Calculated properties

We ran LAK on r²SCAN geometries on a Zn atom (neighbours O at 1.96, 1.99, 2.04 and 2.07 Å; nearest metal Ga at 2.62 Å; 3.15 Å from the defect) at an O vacancy holding one H (charge 0; as H on metal; the missing O was bonded to 3 In; nearest metals In at 2.0 Å, In at 2.1 Å, Ga at 2.4 Å, In at 2.6 Å and Ga at 3.1 Å) in amorphous In-Ga-Zn oxide (In:Ga:Zn = 2:3:1) (remark: a learned potential made the glass; it may ionize in a larger cell; this form is never the stable one in HSE06) and found that its Ns↑ − Ns↓ in the atom's PAW sphere is 0.011 electrons, its p-electron spin moment of the atom within its PAW sphere is 0.022 electrons and its d-orbital spin population in the atom's PAW sphere is 0.029 electrons.

When the reaction SiI2OC(CH3)(CHC(CH3)(O))* → SiIOC(CH3)(CHC(CH3)(O))* + I* on Sc/Si-terminated ScSi(010) (axes c < a < b) is calculated with rev-vdW-DF2 (remark: not checked against measurements), the surface reaction energy ΔE, each adsorbate in its own cell is -1.17 eV.

When C on P's site next to P on In's site in zinc-blende InP in F-43m (in its lowest form at each charge) is calculated with hybrid DFT (HSE06), the hydrostatic strain-induced shift in formation energy for charge state q = +1 at ΔV/V = -1.5%, with EF at the valence band maximum is -280 meV, the hydrostatic strain-induced shift in formation energy for charge state q = +1 at ΔV/V = +1.5%, with EF at the valence band maximum is 266 meV, the formation energy shift for q = +1 at EF = EV under -2% in-plane biaxial strain on (001), energetically preferred orientation is -277 meV, the formation energy shift for q = +1 at EF = EV under +2% in-plane biaxial strain on (001), energetically preferred orientation is 452 meV, the formation enthalpy change of the defect in charge state +1 with uniaxial loading along [110] to -1% strain, preferred orientation, Fermi energy at the valence-band edge is -44 meV and the formation enthalpy change of the defect in charge state +1 with uniaxial loading along [110] to +1% strain, preferred orientation, Fermi energy at the valence-band edge is 105 meV.

We ran r²SCAN molecular dynamics on one impact of a neutral 25 eV Ar atom on α-quartz SiO2(0001), 9.7 geminal silanols/nm², after OH → Cl exchange of 6.3 per nm² (0° incidence, line of flight 1.52 Å from Cl located 0.7 Å above the top and 1.33 Å from O located 2.2 Å under the top, surface temperature 0 K) (remark: one trajectory, not a mean) and found that its max. Ar depth relative to the highest host atom (positive below, negative above) is 2.46 Å, its distance of closest approach between the projectile and any Cl atom is 1.94 Å, its distance of closest approach between the projectile and any O atom is 1.80 Å, its distance of closest approach between the projectile and any Si atom is 2.26 Å, its maximum E_recoil over all Si atoms of the slab is 1.20 eV and its maximum E_recoil over all O atoms of the slab is 6.29 eV.

When an ordered monolayer of the amine C8H19N (R-NH2 → RNH2*, R = octyl) on bare Pd(111) (4.36 molecules per nm², 2 per cell) is calculated with rev-vdW-DF2 (remark: this kind of calculation missed its lab check; r2SCAN+rVV10's magnetism here may be an artefact), the monolayer thickness d between the uppermost atoms of the uncoated substrate and of the molecules, neglecting H is 10.0 Å.

When a W atom (bonded to 2 O and 2 Cl) of gaseous dichlorodioxotungsten (WO2Cl2) (isolated molecule) is calculated with all-electron r²SCAN ΔSCF on r²SCAN+rVV10 geometries (remark: its lab check passed, but lacked some of these elements; less sure for a transition metal in a compound), the W 4f7/2 binding energy shift relative to W bonded to 6 F in gas-phase WF6 is -3.40 eV.

When a Ge vacancy near the interface of SiO2 on Si0.75Ge0.25(110) strained to Si (2.8 Å into the Si0.75Ge0.25 from interface 1, at a site bonded to 4 Si) is calculated with DFT (r2SCAN) (remark: one site in one model; one charge is only metastable; the defect moves or rebonds away from this site; includes a wider rearrangement of the stack; not converged with the cell's size; the same calculation in HSE06 missed its lab check), the thermodynamic charge transition level ε(+2/0) referenced to the Si0.75Ge0.25 valence band maximum is -0.31 eV.

When HfO2 + 6.25 at.% Y + 3.12 at.% Mo (cation basis), orthorhombic Pbca, antipolar (zero external stress, random alloy modelled by one Hf29Y2MoO64 SQS) is calculated with DFT (r2SCAN) (remark: not checked against measurements), the min(apc, bpc, cpc) is 5.021 Å, the length of the middle pseudocubic axis is 5.078 Å and the largest pseudocubic lattice parameter is 5.239 Å.

We ran DFT (PBEsol) on Va_Au-mediated Re_Au diffusion in face-centered cubic gold (path: the lowest for long-range travel) (remark: this method missed its lab check) and found that its ΔP_min, lowest principal value of the transition-state elastic dipole tensor less the orientational average of the ground-state one (P > 0 for expansion) is 1.4 eV, its intermediate principal component of the activation elastic dipole, saddle point minus orientation-averaged ground state (positive if it expands the crystal) is 3.6 eV and its largest principal value of the saddle-point elastic dipole tensor relative to the orientationally averaged ground-state dipole tensor (positive for lattice expansion) is 9.9 eV.

We ran rev-vdW-DF2 on an isolated Sn adatom on a 1T-PtS2 monolayer (remark: the same calculation in r2SCAN+rVV10 missed its lab check on barriers) and found that its adatom migration barrier for hopping in the most favourable direction is 0.084 eV.

When scission of surface-bound HCOOH into surface-bound HCO and OH on Ru(0001) predosed with O to 9.8 atoms/nm² (supercell area of 1.02 nm²) is calculated with RPBE//rev-vdW-DF2 (remark: the barrier may be too high, as the path starts above the reactants' lowest state; the layer rearranges into a higher form than its reference, and a lower one may exist), the forward barrier Ea,fwd, referenced to the adsorbed reactant is 1.20 eV, the reverse barrier referenced to the products adsorbed separately is 0.17 eV and the change in transition-state energy from the clean surface, with both energies relative to the gas is 0.71 eV.

When Sr on Hf's site next to Ta on Hf's site in HfZrO4 in Pc (polar orthorhombic phase, Hf and Zr in alternate (001) planes, charge -2, spin 1/2, about C1 symmetry, nucleus: Zr with 7 O at 2.07 to 2.23 Å, 3.44 Å from the atom with the most spin) is calculated with PBEsol on HSE06 geometries (remark: not checked against measurements), the CQ(⁹¹Zr) is -23.9 MHz.

When a Ga atom (bonded to 5 O; 3.97 Å from the defect) at an O vacancy with one H 2.8 Å away (charge -1; as H on metal; the missing O was bonded to 3 Ga; the metals nearest to the vacant site are Ga at 1.5 Å, Ga at 1.7 Å, Ga at 2.2 Å, Ga at 3.2 Å and Ga at 3.3 Å) in amorphous In-Ga oxide (In:Ga = 1:5) is calculated with LAK on r²SCAN geometries (remark: such values missed their lab check; a learned potential made the glass; metals trap two of the electrons, and in HSE06 such forms are almost never as stable as charge +1), the gallium-71 quadrupolar coupling C_Q is 13.0 MHz.

When substitutional bismuth adjacent to the silicon self-interstitial in diamond cubic elemental silicon in No. 227 (spin-polarized, total moment 1 μB at charge state +2 and 0 μB at charge state +1, not the lowest-energy structure but a metastable one at charge state +2) is calculated with HISS (remark: one charge is never the lowest (negative U); the pair isn't bound at some charges; this method missed its lab check), the ε(2+/+) − Ev is 0.28 eV and the Ec − ε(2+/+) is 1.14 eV.

We ran DFT (r2SCAN) on cadmium diffusion via vacancies in zirconium boride in No. 191 (Zr-site substitutional–vacancy pair, vacancy also on the Zr site) (remark: not checked against measurements; may not be converged with the cell's size) and found that its binding energy of the solute–vacancy pair (positive values mean binding) is -0.07 eV.

We ran rev-vdW-DF2 on an ordered monolayer of the carboxylic acid C9H18O2 (R-COOH → RCOO* + ½ H2, R = octyl) on (111) face of bare rhodium (4.02 × 10¹⁴ molecules/cm², 1 per cell) (remark: not checked against measurements) and found that its monolayer formation energy per molecule from the uncoated substrate and the vapor (negative values favorable) is -1.45 eV, its energy change per unit area on reaction of the gas with the uncoated surface (negative if energy is released) is -5.8 eV/nm² and its WF of the uncoated surface is 5.46 eV.

When indium(III) arsenide in No. 216 (compressive loading in the [100] direction, uniaxial stress state) is calculated with DFT (r2SCAN), the bond distance r_In–As (bond stretched most by the load, compressive strain 10%) is 2.632 Å, the bond distance r_In–As (bond stretched most by the load, compressive strain 12%) is 2.632 Å, the bond distance r_In–As (bond stretched most by the load, compressive strain 14%) is 2.633 Å, the bond distance r_In–As (bond stretched most by the load, compressive strain 16%) is 2.634 Å, the bond distance r_In–As (bond stretched most by the load, compressive strain 18%) is 2.637 Å and the bond distance r_In–As (bond stretched most by the load, compressive strain 20%) is 2.639 Å.

When In_Al near the a-Al2O3/a-InGaZnO4 interface (1.4 Å from interface 2 in a-Al2O3, coordinated by 4 O) is calculated with hybrid DFT (HSE06) (remark: one site in one model; shallow levels aren't counted), the stable defect charge from VBM to CBM of amorphous InGaZnO4 is 0.00 e.

We ran RPBE//rev-vdW-DF2 on AlH(CH3)I adsorbed on Al/Cu-terminated θ-CuAl2(101) (remark: the same calculation in rev-vdW-DF2 missed its lab check on binding energies) and found that its harmonic Gibbs free energy of adsorption at 10 Pa and 200 °C is 0.46 eV, its harmonic Gibbs free energy of adsorption at 10 Pa and 300 °C is 0.73 eV and its harmonic Gibbs free energy of adsorption at 10 Pa and 400 °C is 1.00 eV.

We ran ωB97M-V/SMD//B3LYP-D4 with 12 explicit outer waters and a learned potential's vibrations on the aqueous conversion of [Hf(HPO4)2(OH)(H2O)2]⁻ (pentagonal bipyramidal, singlet, ligand bound by 4 phosphoryl O, protonated at phosphoryl O ×2) to [Hf(HPO4)(H2PO4)(OH)2(H2O)3]⁻ (pentagonal bipyramidal, singlet, ligand bound by 2 phosphoryl O, protonated at phosphoryl O ×3) (balanced by liquid water; ligand, in any protonation state: phosphate) (remark: not checked against measurements; unsure by about 10 kJ/mol) and found that its ΔG°(25 °C) is 12.0 kJ/mol.

When a Zr atom (in C12H33N4Zr; bonded to 4 N, and to 2 O of the surface) of reacted Zr(NEtMe)4 (turned into C12H33N4Zr (with H from the slab, on Ga and O)) on amorphous InGaZnO4 with a surface OH density of 6.9 nm⁻² (adsorbate coverage of 0.43 per nm²) is calculated with PBEsol ΔSCF on r²SCAN+rVV10 geometries (remark: its lab check passed, but had no case like this; one small patch, and a learned potential made the glass; the surface is metastable, as it has a lower form; its calibration, in a metal, may not carry over; other products may be lower; less sure for a transition metal in a compound), the Zr 3d5/2 binding energy (referenced to the vacuum level of the adsorbate-free surface, calibrated to one measured line) is 185.02 eV.

We ran ωB97M-V/SMD//B3LYP-D4 on the first transition state in the aqueous cleavage of the Si-H bond of Si(SiH3)3-H (a cluster model of silicon) by F⁻ (4 further explicit waters, etchant at 1 mol/L, associative path; at this point: Si-F forms) and found that its WBI(Si–H_leaving) is 0.92, its IAO-derived charge of the silicon center is 0.24 e, its leaving H atom charge (IAO) is -0.13 e and its WBI(Si–F, forming) is 0.18.

We ran harmonic transition-state theory on rev-vdW-DF2 on decomposition of RuCl4* to RuCl3* + Cl* on Ru/Si-terminated RuSi(110) in the CsCl structure type, preloaded with 14.4 Si/nm² (supercell area of 0.97 nm²) (remark: this method missed its lab check on clean surfaces' barriers; no saddle was found on the path; further bonds break past the saddle) and found that its log₁₀ of the forward rate constant kf (s⁻¹) at 200 °C is -18.0, its log₁₀ of the forward rate constant kf (s⁻¹) at 300 °C is -12.2, its log₁₀ of the forward rate constant kf (s⁻¹) at 400 °C is -8.2 and its reactive sticking coefficient at 300 °C (log10) is 0.0.

When a nickel atom occupying a magnesium lattice site in MgZnSe2 (magnesium zinc selenide) in No. 115 (ordered alloy, chemical potentials referenced to the elemental phases) is calculated with hybrid DFT (HSE06) (remark: a hybrid suits this metal reservoir poorly; not checked against measurements), the E_form (EF at midgap) is 1.82 eV, the defect charge state q (EF at midgap) is 0.00 e, the defect formation energy ΔHD,q (q = +1, EF = EV) is 1.80 eV, the defect formation energy ΔHD,q (q = 0, EF = EV) is 1.82 eV and the defect formation energy ΔHD,q (q = -1, EF = EV) is 4.08 eV.

When the gas-phase dissociation MoOCl(NMe2)⁺ → MoOCl + NMe2⁺ (rearranged) is calculated with ωB97M-V//ωB97X-D3(BJ) (remark: not checked against measurements), the energy change on dissociation at 0 K is 1.57 eV.

We ran harmonic transition-state theory on RPBE//rev-vdW-DF2 on the reaction AlCpCl* → AlCl* + (Cp)* on Al-terminated NiAl(100) and found that its log10 kb (s⁻¹ per site, unit coverages) at 300 °C is -6.7.

We ran DFT (r2SCAN) on an O atom (bonded to 3 In and 1 Zn; to 2 In and 2 Zn without the defect; 1.91 Å from the defect) at an O vacancy holding two H (charge 0; as two H on metals; the missing O was bonded to 1 In and 3 Zn; nearest metals Zn at 1.8 Å, In at 1.8 Å, Zn at 2.2 Å, Zn at 2.7 Å and In at 3.2 Å) in amorphous indium zinc oxide with an atomic In:Zn ratio of 1:2 (remark: not checked against measurements; a learned potential made the glass; with the core hole its sign may differ) and found that its O 1s binding energy shift without final-state effects, relative to the O average in the defect-free film is 0.07 eV and its initial-state O 1s core-level binding energy shift relative to the same atom in the defect-free structure is 0.20 eV.

We ran DFT (r2SCAN) on a magnesium atom occupying a gallium lattice site adjacent to the lithium interstitial in zinc-blende gallium(III) arsenide (defect charge of 0) (remark: such values missed their lab check, which had only other elements; one k-point can split like atoms by about 0.3 eV) and found that its mean initial-state Ga 2p binding energy shift of 4 atoms at 3.3 Å from the defect centre, relative to the pristine crystal is 0.06 eV, its Ga 2p initial-state CLS (binding-energy scale, perfect-crystal reference) of one atom at a distance of 4.4 Å from the defect centre is 0.15 eV, its mean initial-state Ga 2p binding energy shift of 3 atoms at 5.1 Å from the defect centre, relative to the pristine crystal is -0.12 eV and its mean initial-state Ga 2p binding energy shift of 2 atoms at 5.9 Å from the defect centre, relative to the pristine crystal is 0.15 eV.

We ran DFT (PBEsol) on Zn_2 cluster adsorbed on Al(111) (adsorbed without reacting with the surface) (remark: the same calculation in r2SCAN+rVV10 missed its lab check) and found that its heaped or upright minus flat-lying energy difference is 0.75 eV.

We ran r²SCAN+rVV10//rev-vdW-DF2 on the reaction Ni(CO)* → Ni* + CO* on Ni-terminated δ-Ni2Si(100) (axes b < a < c) precovered with 15.3 Si per nm² (1.05 nm² cell) (remark: the same calculation in rev-vdW-DF2 missed its lab check on clean surfaces' barriers; the surface itself rearranges; the barrier may be far too high, as the path may not begin at the reactant's lowest pose) and found that its reverse barrier referenced to the products adsorbed separately is 0.20 eV.

When Zr–N bond breaking by HF2⁻(aq) in the ZrF3-NHZr(OH)3 cluster model of an oxidized Zr nitride surface (3 added explicit waters, c(etchant) = 1 mol/L, via initial addition of the new group to the metal) is calculated with ωB97M-V/SMD//B3LYP-D4 (remark: this method missed its lab check; the change with temperature is unreliable; the metal has fewer neighbors than in many solids, so may react far more easily than its film; the metal may hold too few waters; ωB97M-V's barriers on metals are below measured ones; forms with a further bridge, which can be much lower, were left out), the ΔG‡ at 80 °C (maximum rise in G from the reactants or any prior minimum) is 60.5 kJ/mol and the base-10 logarithm of the per-bond Eyring rate in s⁻¹ at 80 °C and an etchant concentration of 1 mol L⁻¹ is 3.9.

We ran DFT (r2SCAN) on interstitial F in amorphous Ga-Zn oxide (Ga:Zn = 1:1) (remark: a learned potential made the glass; not checked against measurements; a lower hop is often missed; one hop doesn't show how mobile it is) and found that its standard deviation over sites of the lowest single-hop barrier for F migration, charge -1 is 0.45 eV.